- neutral complex [Fe(C5H7O2)(OH)(H2O)2] in water, distorted trigonal bipyramidal, quintet, ligand bound by 2 carbonyl O; ligand, in any protonation state: acetylacetonate: ωB97M-V/SMD//B3LYP-D4 with no outer waters lowest Wiberg bond order from Fe to the ligand's carbonyl O 0.19, highest Wiberg bond order from Fe to the ligand's carbonyl O 0.23, WBO(Fe–OH) 0.38, lowest Fe–O(H2O) WBI 0.11, Fe–H₂O Wiberg bond order (highest value) 0.15